Simulation summary

Crystal	System	Functional	Remark	−kB d ln k_des/d(1/T) of the gaseous product at 250 °C [eV]	log10 k_des (k_des in s⁻¹) for the gaseous product at 250 °C
a-HfO2 (6.7 OH/nm²)	reaction O-H* + Si(nPr)Cl3 → O-Si(nPr)Cl2* + HCl (Si(nPr)Cl3 = trichloro(propyl)silane), 1.19 nm² surface unit cell, gas-phase pressure of 10 Pa	transition-state theory on HSE06-D3(BJ)//r2SCAN+rVV10	not checked against measurements; one patch of a glass that a learned potential made; other bonds change too	0.25	12.6